tetragonal BaFe2C2 (I4/mmm, No. 139) by DFT-PBEsol (remark: without LO-TO splitting) -> maximum zone-center phonon frequency (no LO-TO splitting) 628 cm⁻¹
rhombohedral Ga4AlN4P (R3m, No. 160) by PET-OMAD-S (machine-learned potential) -> ΔEf -0.55 eV per atom
triclinic NbV2Fe3Ir3Ni3 (P-1, No. 2) by DFT-PBEsol (remark: doubtful) -> ΔH_mix relative to VFeIrNi (Pmmm) and NbFeIrNi (Pmmm) 11.03 meV atom⁻¹, Poisson's ratio from the Hill-averaged bulk and shear moduli 0.271, longitudinal acoustic velocity (polycrystalline average) 5.899 km/s, transverse sound velocity vt of the polycrystalline aggregate 3.304 km/s, Debye temperature derived from elastic moduli 474.2 K
trigonal silver aluminium selenide (AgAlSe2) (P3m1, No. 156), (0001)-plane biaxial strain: -1.5%, cell clamped out of plane by DFT-r2SCAN -> energy relative to the unstrained structure 4.965 meV atom⁻¹, direction-averaged in-plane stress σip (positive for tension) -2.503 GPa
monoclinic Cs2BaCaZnSe4 (Cm, No. 8), (010) biaxial strain, ε = +3% by DFT-r2SCAN -> mean atomic volume 38.2 Å³ per atom
orthorhombic Bi2OTe2 (Cmc2_1, No. 36) by Hartree-Fock -> calculated Eg^dir 5.766 eV
monoclinic InAl3P2Sb2 (Cm, No. 8) by DFT-HSE06 -> mean atomic volume 25.8 Å³ per atom
orthorhombic YCuHfS4 (Imma, No. 74) by DFT-PBEsol -> mean atomic volume 20.8 Å³ per atom
tetragonal V4CoZn (P4/mmm, No. 123) by PET-OMat-S (machine-learned potential) -> mean atomic volume 13.0 Å³ per atom
Rh4Ni (I4/m), at 5 GPa by DFT-PBEsol (remark: without LO-TO splitting) -> maximum zone-center phonon frequency (no LO-TO splitting) 249 cm⁻¹
monoclinic WMo2S4Te2 (Cm, No. 8), -1% [010] uniaxial strain by HSE06+D3(BJ) -> calculated Eg^dir 1.839 eV
MoPt (Pmma), -0.5% uniaxial strain along [001] by PET-MAD-S 1.6 (machine-learned potential) -> mean atomic volume 15.1 Å³ per atom